Computed values

| Compound | Space group | Case | Theory | Result |
|---|---|---|---|---|
| Hg3CdTe4 | P-4m2, #115 | In incorporated on the Hg sublattice (In_Hg) (site 2 of 2), site fraction 1/12 | DFT-r2SCAN | cell length a 4.669 Å; length of lattice vector c 13.16 Å; average bond length at the dopant site (4 nearest neighbors) 2.854 Å; relative variation of the volume per atom 1.167 % |
| MgHfSn2 | R-3m | - | MVS | near-Fermi-level density of states (DOS, window half-width ≈ 0.2 eV) 0.349 states/eV per atom; ⟨vF⟩ 8.910 10⁵ m/s |
| Ag5Ni3 | Cmmm, #65 | - | DFT (LDA) | near-Fermi-level density of states (DOS, window half-width ≈ 0.4 eV) 1.297 states/eV per atom; spin polarization near the Fermi level -17.20 %; maximum site-projected spin moment 0.211 μ_B |
| Mo2V6Nb | C2/m, #12 | - | GAM | calculated bandgap energy 0.00 eV |